Simulation summary

compound	system	theory	remark	quadrupole coupling C_Q of ¹⁷O [MHz]
amorphous InGaZnO4	O atom (bonded to 1 In, 1 Ga and 1 Zn; 2.97 Å from the defect) at an O vacancy (charge +2; the missing O was bonded to 2 Ga and 1 Zn; nearest metals Zn at 1.9 Å, Ga at 2.1 Å, Ga at 2.7 Å, In at 3.6 Å and Ga at 3.8 Å)	HSE06 on r²SCAN geometries	such values missed their lab check; a learned potential made the glass; includes a lasting rearrangement of the glass	4.94